Simulation summary

Mg4Ta2Ni3Pd3 in P4/mmm, on the lattice of Mg4Ta2Pd3Pt3 / r²SCAN / bulk modulus B0 85 GPa
rhombohedral Sc₄AuCu₂Zn in #166 / PET-MAD-S 1.6 (machine-learned potential) / bulk modulus B0 84 GPa
EuC2 in C2/c / PBEsol / bulk modulus B0 60 GPa
monoclinic Ag₇Au in #12 / EAM (force field) / bulk modulus B0 105 GPa
monoclinic Ag₂CaCl₄ in #12, on the lattice of Ag2CaBr4 / PBEsol / bulk modulus B0 9 GPa
Os4Al in I4/m / PET-OMat-S (machine-learned potential) / bulk modulus B0 285 GPa
tetragonal CuCoAl₂ in #123 / PBEsol / bulk modulus B0 162 GPa
tetragonal ordered LaP₀.₅As₀.₅ in #123 / MACE-MPA-0 (machine-learned potential) / bulk modulus B0 65 GPa
rhombohedral YNi₄InAl₂ in #166 / PBEsol / bulk modulus B0 95 GPa
tetragonal V₂Pb in #139 / PET-OMat-S (machine-learned potential) / bulk modulus B0 112 GPa
tetragonal Ti₅MnRh₄ in #123 / PBEsol / bulk modulus B0 207 GPa
orthorhombic TiTa₂Mo in #71 / PBEsol / bulk modulus B0 192 GPa
orthorhombic TaAu₃ in #59 / r²SCAN / bulk modulus B0 194 GPa
trigonal V₄TiSSe₉ in #156 / rVV10 / bulk modulus B0 36 GPa
tetragonal Ba₂SnGeO₆ in #123 / MACE-MPA-0 (machine-learned potential) / bulk modulus B0 136 GPa
rhombohedral MgY₂Te₄ in #166, on the lattice of MgBi2Te4 / PET-MAD-S 1.6+D3(BJ) (machine-learned potential) / bulk modulus B0 28 GPa